First-principles data

We ran r²SCAN on r²SCAN+rVV10 geometries on a surface Cu atom (bonded to 9 Cu, and to Co of the adsorbate; level with the adsorbate-free surface's top heavy atom; one of 3 alike) beside the adsorbed product of the step Co(C5H5)(CO)* → Co(C5H5)* + CO* (earlier: CoCp(CO)2 dissociates at its bond to CO) on bare Cu(111) surface (adsorption density 1.14 nm⁻²) (remark: may be in another magnetic state; the product may have lower forms) and found that its ground-state q$_{Bader}$(Cu) is -0.08 e and its final-state Bader charge of Cu, including the core-hole charge is 0.41 e.
When a surface Cu atom (bonded to H and O; 1.1 Å below the adsorbate-free surface's top heavy atom; one of 3 alike) beside reacted trisilylamine (split into H8NSi3 (on Cu and O) and H (on Cu)) on clean Cu$_2$O(111) surface (adsorption density 0.81 nm⁻²) is calculated with r²SCAN on r²SCAN+rVV10 geometries (remark: another termination may be more stable; the surface is metastable, as it has a lower form; other products may be lower), the ground-state q$_{Bader}$(Cu) is 0.38 e, the final-state Bader charge of Cu, including the core-hole charge is 0.91 e and the range (max − min) of Cu 2p3/2 shifts over like atoms in the initial-state approximation is 0.22 eV.